Crystal; System; Functional; Remark; Result
the gas-phase ligand exchange RuH2Cl2 + SiH4 → RuH3Cl + SiH3Cl; -; ωB97M-V//ωB97X-D3(BJ); "not checked against measurements; DFT didn't confirm the whole path"; 298 K enthalpy of the transition structure for elementary step 2 of 2 on the singlet PES relative to infinitely separated reactants 22.7 kJ/mol
gas-phase ligand exchange MoO2(acac)2 + BH3 → MoH(O)2(acac) + BH2OC(CH3)(CHC(CH3)(O)); acac: acetylacetonate; ωB97M-V//ωB97X-D3(BJ) (ωB97X-V for some structures); not checked against measurements; 298 K enthalpy of the transition structure for elementary step 1 of 2 on the singlet PES relative to infinitely separated reactants -20.1 kJ/mol
gas-phase ligand exchange between Pt(CH2CHCH2)2 and SiCl(CH3)3 to form Pt(CH2CHCH2)Cl and Si(CH2CHCH2)(CH3)3; -; PW6B95-D3(BJ)//ωB97X-D3(BJ); "not checked against measurements; a run didn't converge; part of the path wasn't followed, so the barrier may be higher"; 298 K enthalpy of the transition structure for elementary step 1 of 2 on the singlet PES relative to infinitely separated reactants 90.5 kJ/mol
the gas-phase ligand exchange Pt(CH3)2(cod) + SiH2Cl2 → PtH(CH3)(cod) + SiHCl2CH3; cod: 1,5-cyclooctadiene; PBE0-D3(BJ)//ωB97X-D3(BJ); "not checked against measurements; part of the path wasn't followed, so the barrier may be higher"; 298 K enthalpy of the transition structure for elementary step 2 of 2 on the singlet PES relative to infinitely separated reactants 42.4 kJ/mol
gas-phase ligand exchange Ru(acac)2(CO)2 + Al(CH3)2Cl → Ru(acac)Cl(CO)2 + Al(acac)(CH3)2; acac: acetylacetonate; r²SCAN-D4//ωB97X-D3(BJ) (ωB97X-V for some structures); not checked against measurements; 298 K enthalpy of the transition structure for elementary step 1 of 2 on the singlet PES relative to infinitely separated reactants -34.8 kJ/mol
gas-phase ligand exchange between WH2F4 and AlH3 to form WH3F3 and AlH2F; -; r²SCAN-D4//ωB97X-D3(BJ); "not checked against measurements; part of the path wasn't followed, so the barrier may be higher"; enthalpy of the singlet transition state relative to the separated reactants at 298 K -65.8 kJ/mol
gas-phase ligand exchange between PtF6 and BCl3 to form PtClF5 and BCl2F; -; PBE0-D3(BJ)//ωB97X-D3(BJ); "not checked against measurements; strong spin-orbit coupling is left out"; enthalpy of the transition state at 298 K relative to the separated reactants for step 2 of 2 on the triplet pathway -31.1 kJ/mol
the gas-phase silylation Sc(N(CH3)2)3 + Si2H6 → Sc(N(CH3)2)2(SiH3) + SiH3N(CH3)2; -; r²SCAN-D4//ωB97X-D3(BJ); not checked against measurements; 298 K enthalpy of the transition structure for elementary step 2 of 2 on the singlet PES relative to infinitely separated reactants -18.4 kJ/mol